Calculated properties

Calculations on an O atom (bonded to 1 In and 2 Ga at 1.84 to 2.11 Å) in amorphous InGaZnO₄ with a low mass density of 4.75 g cm⁻³ (melt-quench model no. 2, without defects) with r2SCAN meta-GGA (remark: such values missed their lab check; a learned potential made the glass) yield a NQCC C_Q for ¹⁷O of 4.86 MHz and a quadrupole asymmetry parameter η of 0.30.
With RPBE//r2SCAN+rVV10, we obtain for the removal of one surface atom as H2O(g) on hydroxylated low-cristobalite SiO₂(101) with 4.9 non-geminal silanols per nm², after 1.2 HF per nm² have adsorbed (periodic surface cell, 1.63 nm² in area) (remark: not checked against measurements; an upper bound) a ΔE_removal at the most favorable site found, with any ligands drawn from the surface of 0.38 eV.